First-principles data

formula	space group	case	theory	result
CsCdClI₂	Pmmm, orthorhombic	in the CsPbClI₂ lattice	PBE	average nearest-neighbor distance ⟨d_NN⟩ 3.240 Å; mean distance d_avg of the 2 nearest atoms from the Cd site 2.827 Å
SnWSe4	-	sheet	r2SCAN	average nearest-neighbor distance ⟨d_NN⟩ 2.579 Å; z_max − z_min of the atomic positions 3.320 Å; lattice parameter along the a axis 3.465 Å; b lattice parameter 6.655 Å; mean distance d_avg of the 6 nearest atoms from the Sn site 2.817 Å
PbNi₂O₃	Cmmm, orthorhombic	in the PbPd₂O₃ lattice	r2SCAN	average nearest-neighbor distance ⟨d_NN⟩ 2.065 Å; mean distance d_avg of the 4 nearest atoms from the Ni site 2.012 Å
In₄NAs₃	Amm2, orthorhombic	in the In₄NP₃ lattice	LDA	average nearest-neighbor distance ⟨d_NN⟩ 2.332 Å; mean distance d_avg of the 4 nearest atoms from the As site 2.528 Å
Hf₃S₂Se₂Te₂	-	two-dimensional crystal, -1% in-plane biaxial strain	PBEsol	average nearest-neighbor distance ⟨d_NN⟩ 2.606 Å; z_max − z_min of the atomic positions 3.901 Å; d_min(Te–first shell) 2.860 Å; maximum first-shell bond length around tellurium 2.883 Å
Cs₂AgSbI₆ (cesium silver antimony iodide)	P4/mmm, tetragonal	(100) in-plane biaxial strain of +3.6%, no out-of-plane cell relaxation	PBEsol	average nearest-neighbor distance ⟨d_NN⟩ 3.177 Å; d_min(I–first shell) 2.950 Å; maximum first-shell bond length around iodine 3.240 Å
AlN (aluminum nitride)	F4̄3m, cubic	(001) in-plane biaxial strain of +1.6%, no out-of-plane cell relaxation	PBEsol	average nearest-neighbor distance ⟨d_NN⟩ 1.916 Å; d_min(N–first shell) 1.916 Å; maximum first-shell bond length around nitrogen 1.916 Å
W₂SSe₂Te	Cm, monoclinic	under +1.2% shear between [001] and [010]	r2SCAN+D3(BJ)	average nearest-neighbor distance ⟨d_NN⟩ 2.498 Å; d_min(S–first shell) 2.409 Å; maximum first-shell bond length around sulfur 2.426 Å